Computed values

compound	space group	functional	remark	directional harmonic mean hole mass ⟨1/m_h*⟩⁻¹ [m0]
CrAsTe	#29	SCAN+rVV10	doubtful	0.279